## CoAcRbO₄ (P2₁/m, No. 11)
r²SCAN+U results
electron mass (along a): 31 m_e

## MnCeRbS₃ (Cmcm, No. 63)
r²SCAN+rVV10 results
electrons per atom (filled shells, Rb 4p): 6.0
band centre from the valence band top (filled shells, Rb 4p): -11.72 eV
electrons per atom (filled shells, Ce 5d): 1.8
electrons per atom (filled shells, Ce 4f): 1.2
band centre from the valence band top (filled shells, Ce 4f): -0.30 eV
electrons per atom (filled shells, Mn 3d): 5.3

## SrPd2InGa2 (P-3m1)
DFT (r2SCAN) results
mean Bader basin volume (Sr): 20.4 Å³
mean Bader basin volume (Pd): 23.2 Å³
mean Bader basin volume (In): 17.6 Å³
mean Bader basin volume (Ga): 20.7 Å³

## Ag₃ZrMg₂ (P4/mmm, No. 123)
DFT (r2SCAN) results
electrons per atom (filled shells, Zr 4d): 3.2
band centre from the Fermi level (filled shells, Zr 4d): -1.65 eV
electrons per atom (filled shells, Ag 4d): 9.8
band centre from the Fermi level (filled shells, Ag 4d): -5.27 eV

## FeAlCrO4 (C2/c)
r²SCAN+U results
energy of formation: -2.52 eV/atom

## SrBiRuO6 (P-31c)
DFT (r2SCAN) results
nearest neighbours (Ru–O): 1.95 Å
nearest neighbours (Bi–O): 2.13 Å
nearest neighbours (Sr–O): 2.54 Å

## GaFeF₆ (R3̄, No. 148)
r²SCAN+U results
shear modulus: 43.9 GPa
Young's modulus: 92.2 GPa
Poisson ratio: 0.05
density: 4.12 g/cm³
hydrostatic bulk modulus: 27.9 GPa
universal anisotropy index: 3.0

## NbCoIr2 (Amm2)
DFT (r2SCAN) results
largest spin moment within a sphere: 1.56 μB
best other order less best altermagnet: -52 meV per magnetic atom

## ZnMnCr₂ (P4mm, No. 99)
DFT (r2SCAN) results
nearest neighbours (Cr–Cr): 2.63 Å
nearest neighbours (Cr–Mn): 2.63 Å
nearest neighbours (Mn–Zn): 2.64 Å

## CsBC₃ClF₉ (P2₁3, No. 198)
r²SCAN + SOC results
valence spin splitting: 0.00 meV
conduction spin splitting: 0.00 meV

## Zn₁₅Ag₂Ca₂ (R3̄m, No. 166)
DFT (r2SCAN) results
permittivity at 633 nm (ε1): -13
permittivity at 633 nm (ε2): 21

## RbMgCO₃F (P6̄2m, No. 189)
r²SCAN shifted to the HSE06 gap results
onset of direct absorption at 1 per μm: 8.37 eV
calculated onset above band gap: 1.59 eV
onset of direct absorption at 10 per μm: 8.50 eV
direct absorption at 589 nm: 0.00 per μm
efficiency of an ideal solar cell 0.5 μm thick by direct absorption: 0.0 %